First-principles data

r²SCAN+rVV10 gives a wurtzite Al0.67Sc0.33N(0001) film sandwiched between Ir-terminated IrAl(001) electrodes under short-circuit conditions (8 cation planes thick, ordered alloy with zigzag chains of the rarer cation, CsCl-type IrAl strained to fit the film, abrupt single-domain model, at the interface that the polarization points toward) (remark: not checked against measurements; the electrode is strained by up to 5.7%) a density of atomic contacts across the interface between film-side N and electrode-side Ir of 4.8 per nm², a shortest distance from a film nitrogen atom to an electrode iridium atom of 2.37 angstrom, an interatomic distance averaged over N(film)···Ir(electrode) contacts of 2.40 angstrom, a density of atomic contacts across the interface between film-side Al and electrode-side Ir of 21.7 per nm², a shortest distance from a film aluminum atom to an electrode iridium atom of 2.50 angstrom and an interatomic distance averaged over Al(film)···Ir(electrode) contacts of 2.71 angstrom.